DFT results

crystal & system & functional & remark & result \\
\hline
a Ga vacancy with added 3 H near the interface of Al2O3 on As-terminated In0.5Ga0.5As(001) & 5.4 Å into the In0.5Ga0.5As from interface 1, the upper As-terminated (001) face of In0.5Ga0.5As against Al2O3 & HISS & one site in one model; a metastable level in HSE06; the same calculation in HSE06 missed its lab check & thermodynamic charge transition level ε(+2/+1) referenced to the In₀.₅Ga₀.₅As valence band maximum 0.27 eV \\
C adatom sitting over a second-layer C, with a dangling bond and three Si back-bonds, near the SiO₂ interface on polar 4H-SiC faces & 0.5 Å into the amorphous SiO2 from interface 1, the Si face, (0001), of 4H-SiC against SiO2, total charge +1, reaction: among the atoms of C-H + H in a bond of the channel, a step that breaks C-H, Si-C and Si-H and forms C-Si and C-H & r2SCAN meta-GGA & one path at one site in one model; a more direct path may be much lower; only H's modes are counted; the same calculation in HSE06 missed its lab check & ZPE correction to E_a,fwd with ordinary hydrogen (protium) -0.112 eV; change in forward barrier height due to zero-point energy, deuterated -0.080 eV; ΔZPE‡_rev (H) -0.144 eV; ZPVE correction to the reverse reaction barrier with D -0.102 eV; ZPE correction to the reaction energy (H) 0.031 eV; zero-point vibrational energy (ZPVE) correction to the energy of reaction, deuterium case 0.022 eV \\
hydroxylated wurtzite ZnO(0001), with 5.6 bridging OH per nm² & N atom (in C2H7GaNO; bonded to 2 C and Ga, and to Zn of the surface) of the adsorbed product of the step O-Ga(NMe2)2* + H2O → O-Ga(NMe2)(OH)* + HNMe2 (earlier: Ga(NMe2)3 monomer binds at O-H and loses NMe2 as HNMe2), coverage 0.92 per nm² & r²SCAN+rVV10 & the slab has an unscreened polarization field; the product may have lower forms & N–C bond length 1.47 Å; N–Ga bond length 1.98 Å; length of the N-Zn bond to the substrate 2.03 Å; vertical position with respect to the top non-H surface atom prior to adsorption 0.9 Å \\
the aqueous conversion of [Ru(NO3)(OH)3(H2O)2] (octahedral, triplet, ligand bound by 1 O) to [Ru(NO3)(OH)3(H2O)] (trigonal bipyramidal, singlet, ligand bound by 1 O) & balanced by liquid water; ligand, in any protonation state: nitrate & PBE0-D3(BJ)/SMD//B3LYP-D4 with no outer waters & not checked against measurements & standard Gibbs free energy change at 25 °C -5.5 kJ/mol \\